With HSE06 on r²SCAN geometries, we obtain for an O atom (bonded to 1 In and 2 Ga; 3.90 Å from the defect) at an O vacancy (charge 0; the missing O was bonded to 4 In; nearest metals In at 1.9 Å, In at 2.1 Å, In at 2.2 Å, Ga at 3.3 Å and In at 3.6 Å) in amorphous In-Ga mixed oxide with a molar In-to-Ga ratio of 1:2 (remark: such values missed their lab check; a learned potential made the glass) a nuclear quadrupole coupling constant C_Q of ¹⁷O of 6.36 MHz.
Calculations on an O atom (of a hydroxyl; neighbours Zn at 1.98 Å (which has 3 O), In at 2.18 Å (5 O), Zn at 2.21 Å (5 O); H at 1.012 Å; 1.01 Å from the defect) at an O vacancy holding two H (charge +2; as one H on metal and a hydroxyl; the missing O was bonded to 1 In and 3 Zn; nearest metals Zn at 1.9 Å, Zn at 1.9 Å, In at 2.4 Å, Zn at 2.5 Å and Zn at 3.0 Å) in amorphous In-Zn mixed oxide with a molar In-to-Zn ratio of 1:3 with r²SCAN ΔSCF (remark: a learned potential made the glass; without the cell's charged background, about 0.2 eV higher per unit of positive charge) yield an O 1s XPS binding energy shift vs. the mean over O atoms in the defect-free film of 1.31 eV.
With PBEsol + non-self-consistent spin-orbit coupling on rescaled r²SCAN geometries, we obtain for RhSi [P213] a Fermi-level density of states D(EF) of the bulk crystal of 0.131 states/(eV atom).
With DFT-r2SCAN, we obtain for an In atom (bonded to 5 O at 2.05 to 2.23 Å) (the higher in coupling of 2 such) in amorphous In-Zn mixed oxide with a molar In-to-Zn ratio of 5:1 (defect-free quenched configuration #2) (remark: such values missed their lab check, which had only other elements; a learned potential made the glass) a ¹¹⁵In quadrupolar coupling constant C_Q of 206 MHz and an asymmetry ηQ of the quadrupole coupling tensor of 0.22.